Calculations on a B atom (bonded to 3 Cl, and to O of the surface) of intact adsorbed BCl3 on hydroxylated wz-ZnO(0001) (5.6 μ-OH nm⁻²) (0.92 nm⁻² coverage) with r²SCAN+rVV10 (remark: the slab has an unscreened polarization field; at best metastable, as a reacted form is lower; a bond of the surface opens) yield a shortest bond length B-Cl of 1.82 Å, a longest bond length B-Cl of 2.05 Å, a bond length B-O (to the surface) of 1.35 Å and a height above the adsorbate-free surface's top heavy atom of 1.4 Å.